Simulation summary

crystal  symmetry  case  method  remark  result
CdMg4Se5  No. 156  p-type conduction  HSE06 with spin–orbit coupling  -  S (900 K, doping 1e+18 cm⁻³) 570 uV/K; S (900 K, doping 1e+19 cm⁻³) 374 uV/K; S (900 K, doping 1e+20 cm⁻³) 202 uV/K; S (900 K, doping 1e+21 cm⁻³) 77 uV/K
vacancy-ordered double perovskite rubidium hexabromopalladate(IV)  -  p-type conduction  HSE06 with spin–orbit coupling  -  S (900 K, doping 1e+18 cm⁻³) 697 uV/K; S (900 K, doping 1e+19 cm⁻³) 597 uV/K; S (900 K, doping 1e+20 cm⁻³) 401 uV/K; S (900 K, doping 1e+21 cm⁻³) 209 uV/K
WYC2  No. 62  p-type conduction  r2SCAN with spin–orbit coupling  The undoped crystal's own electrons and holes change the coefficient by 10 μV/K or more up to 10²¹ per cm³ at 300 K, up to 10²¹ at 600 K and up to 10²¹ at 900 K, and the second set's often at heavier doping and lower temperature too. Those values, of which some even have their sign reversed, hang on the overlap, and on giving electrons and holes the same relaxation time. r2SCAN can close a real gap. HSE06 gives these bands no gap  S (900 K, doping 1e+18 cm⁻³) -4 uV/K; S (900 K, doping 1e+19 cm⁻³) -4 uV/K; S (900 K, doping 1e+20 cm⁻³) -4 uV/K; S (900 K, doping 1e+21 cm⁻³) -4 uV/K
YPtGe2  Immm  electrons  r2SCAN with spin–orbit coupling  The undoped crystal's own electrons and holes change the coefficient by 10 μV/K or more up to 10²¹ per cm³ at 300 K, up to 10²¹ at 600 K and up to 10²¹ at 900 K, and the second set's often at heavier doping and lower temperature too. Those values, of which some even have their sign reversed, hang on the overlap, and on giving electrons and holes the same relaxation time. HSE06 gives these bands no gap  S (900 K, doping 1e+20 cm⁻³) 7 uV/K
Zr2N2Se  P63/mmc  holes  r2SCAN with spin–orbit coupling  The undoped crystal's own electrons and holes change the coefficient by 10 μV/K or more up to 10¹⁸ per cm³ at 600 K and up to 10¹⁹ at 900 K, and the second set's often at heavier doping and lower temperature too. Those values hang on the gap, and on giving electrons and holes the same relaxation time. r2SCAN usually makes a gap too narrow. HSE06 gives these bands a gap of 1.13 eV  S (900 K, doping 1e+18 cm⁻³) 79 uV/K
Ca5Ta4O15  P-3c1  holes  HSE06 with spin–orbit coupling  The holes are so heavy that they may hop rather than move in bands, which the calculation assumes  S (900 K, doping 1e+18 cm⁻³) 890 uV/K; S (900 K, doping 1e+19 cm⁻³) 691 uV/K; S (900 K, doping 1e+20 cm⁻³) 493 uV/K; S (900 K, doping 1e+21 cm⁻³) 295 uV/K
barium tetrapolyphosphate  No. 2  n-type conduction  r2SCAN with spin–orbit coupling  -  S (900 K, doping 1e+21 cm⁻³) -28 uV/K
BiCa3As  No. 59  p-type conduction  r2SCAN with spin–orbit coupling  The undoped crystal's own electrons and holes change the coefficient by 10 μV/K or more up to 10¹⁹ per cm³ at 900 K, and the second set's often at heavier doping and lower temperature too. Those values, of which some even have their sign reversed, hang on the gap, and on giving electrons and holes the same relaxation time. r2SCAN usually makes a gap too narrow. HSE06 gives these bands a gap of 0.90 eV  S (900 K, doping 1e+18 cm⁻³) -4 uV/K
Ca6GaN5  P63/mcm  holes  r2SCAN with spin–orbit coupling  The undoped crystal's own electrons and holes change the coefficient by 10 μV/K or more up to 10¹⁹ per cm³ at 900 K, and the second set's often at heavier doping and lower temperature too. Those values, of which some even have their sign reversed, hang on the gap, and on giving electrons and holes the same relaxation time. r2SCAN usually makes a gap too narrow  S (900 K, doping 1e+18 cm⁻³) -327 uV/K
Mg5SrSb4  No. 164  p-type conduction  r2SCAN with spin–orbit coupling  The undoped crystal's own electrons and holes change the coefficient by 10 μV/K or more up to 10¹⁸ per cm³ at 600 K and up to 10¹⁹ at 900 K, and the second set's often at heavier doping and lower temperature too. Those values hang on the gap, and on giving electrons and holes the same relaxation time. r2SCAN usually makes a gap too narrow. HSE06 gives these bands a gap of 0.71 eV  S (900 K, doping 1e+18 cm⁻³) 34 uV/K
Mo2TeSe2S  P3m1  electrons  r2SCAN with spin–orbit coupling  The undoped crystal's own electrons and holes change the coefficient by 10 μV/K or more up to 10²⁰ per cm³ at 300 K, up to 10²⁰ at 600 K and up to 10²⁰ at 900 K, and the second set's often at heavier doping and lower temperature too. Those values, of which some even have their sign reversed, hang on the overlap, and on giving electrons and holes the same relaxation time. r2SCAN can close a real gap. HSE06 gives these bands no gap  S (900 K, doping 1e+21 cm⁻³) -35 uV/K
tetragonal potassium chlorostannate  No. 128  n-type conduction  r2SCAN with spin–orbit coupling  -  S (900 K, doping 1e+21 cm⁻³) -58 uV/K